DFT results

- tetragonal LiLaCl4 (I41/a): r²SCAN+rVV10 electrons per atom (filled shells, La 5d) 1.5, electrons per atom (filled shells, La 4f) 0.2, band centre from the valence band top (filled shells, La 4f) -1.10 eV, electrons per atom (filled shells, Cl 3p) 5.5, band centre from the valence band top (filled shells, Cl 3p) -1.31 eV
- monoclinic Bi2TiO5 (C2/c): r2SCAN electrons per atom (filled shells, Bi 6s) 1.8, band centre from the valence band top (filled shells, Bi 6s) -8.03 eV, electrons per atom (filled shells, Bi 6p) 1.3, band centre from the valence band top (filled shells, Bi 6p) -3.74 eV, electrons per atom (filled shells, Ti 3d) 2.1, band centre from the valence band top (filled shells, Ti 3d) -3.04 eV
- monoclinic MnBr2·4H2O (P21/c): r²SCAN+U+rVV10 electrons per atom (filled shells, Br 4p) 5.6, band centre from the valence band top (filled shells, Br 4p) -1.43 eV
- orthorhombic Na3TiF8 (Cmcm): r2SCAN electrons per atom (filled shells, Ti 3d) 1.7, band centre from the valence band top (filled shells, Ti 3d) -2.87 eV, electrons per atom (filled shells, F 2p) 5.6, band centre from the valence band top (filled shells, F 2p) -1.49 eV